{"compound": "pyrochlore La2Hf2O7", "space_group": "Fd-3m", "method": "DFT-r2SCAN", "bulk modulus [GPa]": 176}
{"compound": "DyMgAl", "space_group": "P-62m, no. 189", "method": "DFT-r2SCAN", "bulk modulus [GPa]": 61}
{"compound": "Sc2MgN", "space_group": "P63/mmc, no. 194", "method": "DFT-r2SCAN", "bulk modulus [GPa]": 79}
{"compound": "Nd2Co2Al", "space_group": "Immm", "method": "DFT-PBEsol", "bulk modulus [GPa]": 91}
{"compound": "Ga4V2O9", "space_group": "C2/c, no. 15", "method": "r²SCAN+U", "bulk modulus [GPa]": 229}
{"compound": "Ca2Mg2CuAs3", "space_group": "P63/mmc, no. 194", "method": "r²SCAN+rVV10", "bulk modulus [GPa]": 62}
{"compound": "Pd3S4", "space_group": "Fd-3m", "method": "DFT-r2SCAN", "bulk modulus [GPa]": 114}
{"compound": "K2Er2B2SeO10", "space_group": "P21/c, no. 14", "method": "DFT-r2SCAN", "bulk modulus [GPa]": 125}